## TiVCo2Si2 in P21/m, +2% biaxial strain in the (001) plane
GGA-PBE results
remark: doubtful: the average over energy may be far from the value at the Fermi level itself, and can even change the other way
density of states N(E) averaged over approximately E_F ± 0.4 eV: 0.741 states/eV per atom

## MgNiO2 (magnesium nickel oxide) in R-3m, #166
GGA-PBE results
mean atomic volume: 9.5 A^3/atom

## TaNb3Co8 in R3m, +0.8% uniaxial strain along [0001]
GGA-PBE results
mean strain normal to the load axis: -0.201 %

## ScAl3N4 (scandium aluminum nitride) in Pm-3m, #221, external pressure of 12 GPa
PW91 results
remark: without LO-TO splitting
top zone-centre optical mode: 743 cm-1